{"compound": "Cd3 S1 Se1 Te1", "space_group": "Imm2, orthorhombic", "system": "(100)-oriented surface, 4.4 Å film", "method": "PBEsol", "electron affinity (EA) [eV]": 3.84}
{"compound": "Mo1 N1 Ti1", "space_group": "I-4m2, tetragonal", "system": "(100)-oriented surface, 4.2 Å film", "method": "PBE", "E_vac − EF [eV]": 3.70}
{"compound": "In2AsSb", "space_group": "P3m1", "system": "(11-20) surface, 6.7 Å film", "method": "PBE+D3(BJ)", "electron affinity (EA) [eV]": 4.26}
{"compound": "ordered Si0.5Sn0.25Ge0.25", "space_group": "P-4m2, tetragonal", "method": "r2SCAN", "calculated density [g cm⁻³]": 4.252, "mean nearest-neighbour distance [angstrom]": 2.474, "average nearest-neighbor distance around Sn (CN = 4) [angstrom]": 2.568, "average nearest-neighbor distance around Ge (CN = 4) [angstrom]": 2.443}
{"compound": "ordered In0.25Ga0.75Se0.5S0.5", "space_group": "P3m1, trigonal", "system": "Fe substituting for Ga (Fe_{Ga}) (next to 1 In and 3 Se), 1 in 12", "method": "PBE+D3(BJ)", "remark": "doubtful: the moment doesn't fit the electron count, so bands are partly filled on this k-mesh", "net spin magnetisation per cell [μ_B]": 4.281, "largest local magnetic moment (spin contribution) [μ_B]": 3.168}
{"compound": "Al6 As3 N1 P2", "space_group": "P31m, trigonal", "method": "r2SCAN", "remark": "doubtful", "electron effective mass [m_e]": 0.20}
{"compound": "Na3AuS2", "space_group": "R-3c", "system": "Zn substituting for Au, 1 in 4", "method": "PBE", "remark": "doubtful: it includes the strain energy of another functional's geometry", "substitution energy [eV]": 1.42}
{"compound": "O6 Ru1 Sr2 Ti1", "space_group": "P4/mmm, tetragonal", "method": "r²SCAN+rVV10", "total magnetic moment per atom [μB/atom]": 0.09}
{"compound": "ordered TiNiGe0.5Si0.5", "space_group": "Pmn2_1, orthorhombic", "system": "(100)-oriented surface, 7.3 Å film", "method": "PBEsol", "electronic density of states near the Fermi level (within about 0.2 eV) [states/eV per atom]": 0.986}
{"compound": "Pt3 S1 Se3 Te2", "system": "atomically thin sheet", "method": "PBEsol", "remark": "doubtful: the cell and its end members may not have kept one structure", "E_mix (reference: PtSSe and PtTeSe sheets of the same type) [meV atom⁻¹]": -6.591}
{"compound": "ordered W0.5Mo0.5PAs", "space_group": "Cm, monoclinic", "system": "neutral Mo vacancy (V_{Mo}), 36-atom cell, from the pure elements", "method": "PET-OMAD-S (machine-learned potential)", "E_f [eV]": 2.47}
{"compound": "C1 Sn1 Te1 Zn1", "space_group": "R3m, rhombohedral", "system": "(11-20)-oriented surface, 3.8 Å film", "method": "PBEsol", "electron affinity (EA) [eV]": 3.79}